Within PET-OMat-S (machine-learned potential), Au3Ag3Sb2 [R3m] (at 4 GPa) is found to have a volume of 19.2 Å³ per atom.

ordered Mg0.5Zn0.5O [P3m1] (+1.6% biaxial strain in the (0001) plane) was studied in MACE-MPA-0 (machine-learned potential), where its volume equals 12.4 Å³ per atom.